First-principles data

crystal & case & functional & remark & core-level In 3d binding-energy shift (relative to its element's mean in the defect-free film) [eV] \\
\hline
amorphous In-Ga-Zn oxide (In:Ga:Zn = 4:2:3) & In atom (with a share of the trapped electrons; neighbours O at 2.08, 2.15 and 2.16 Å; nearest metal In at 2.83 Å; 4.87 Å from the defect) at interstitial H (charge -1; as a hydroxyl; nearest metals Zn at 2.4 Å, In at 2.7 Å, In at 2.8 Å, In at 2.8 Å and Ga at 3.4 Å) & LAK ΔSCF on r²SCAN geometries & not checked against measurements; a learned potential made the glass; it may ionize in a larger cell; metals trap two of the electrons, and in HSE06 such forms are almost never as stable as charge +1; includes a lasting rearrangement of the glass; without the cell's charged background, about 0.2 eV higher per unit of positive charge & -0.50 \\